DFT results

formula	symmetry	case	theory	remark	electron effective mass [m_e]
trigonal MgHgCdSe₃	No. 156	in the MgHgCdS₃ lattice	GLLB-SC	-	0.11
cubic ScPb2TaO6	Fm-3m	at 12 GPa	HSE06	-	0.27
hexagonal InGaO₃	No. 169	under uniaxial strain of -3% in the [0001] direction, other dimensions fixed	PBEsol	-	0.31
triclinic C₃₀H₃₆Br₂N₂O₄	No. 2	-	HSE06+D3	doubtful	4.05
monoclinic C₄H₅N₂O₃P	No. 14	under 3 GPa	r2SCAN	-	2.13
GaAl7P2As6	Pm	-	PBEsol	doubtful	0.32
monoclinic Y₄OTe₅	No. 12	-	r2SCAN	doubtful: it relaxed to a cell whose proportions differ from the given one's by over 8%	0.57
Li2CuCl3	I4/mmm	-	HSEsol	-	0.38
triclinic AgGaClBr₃	No. 1	-	PBEsol	-	0.40
monoclinic Sr₅N₂SeS	No. 8	-	HSE06	-	0.29
tetragonal ordered Mg₀.₅Zn₀.₅O	No. 122	-	r2SCAN-L	-	0.30
monoclinic AsOF	No. 4	-	LDA	-	1.10
monoclinic Cu₄Al₂InBS₈	No. 5	-	SCAN	-	0.25
GeMgSe2	Cmc21	-	HSE12s	doubtful	0.16
monoclinic C₁₂H₁₆CdN₂O₈	No. 12	under 3 GPa	HSE06+D3(BJ)	-	1.69
orthorhombic carbon dioxide	No. 64	under 1 GPa	optB86b-vdW	-	0.75